- Sc3In2Al3N8 in No. 8, +2.25% biaxial strain in the (010) plane, other dimensions held: PBE mean NN distance 2.116 Å, shortest In nearest-neighbour distance 2.252 Å, distance from In to its farthest first-shell neighbor 2.421 Å